Simulation summary

| Formula | Space group | Case | Functional | Workfunction [eV] | experiment |
|---|---|---|---|---|---|
| face-centered cubic gold(111) | - | d_slab = 9.5 Å | DFT-PBEsol | 5.3 | work function 5.3 eV (single crystal, (111) face) |
| δ′-LiAl3 | Pm-3m | (111) surface, 7.0 Å film | PBE+D3 | 4.2 | - |